Simulation summary

SrAl2Si2 [P-3m1] by r²SCAN -> formation energy of the most stable exchange antisite pair 1.79 eV
Mg3Se2S [P-3m1] by r²SCAN+rVV10 -> density ρ 3.76 g/cm3, formation energy ΔE_cp relative to the most competing phases 11 meV atom⁻¹, cohesion energy 3.86 eV per atom
Zr4V4Ni3Ru [Amm2] by r²SCAN -> E_f -0.3 eV per atom
Mg3Pd3Au2 [Pmmm], (112) surface by r²SCAN -> surface energy per unit area 1.2 J/m²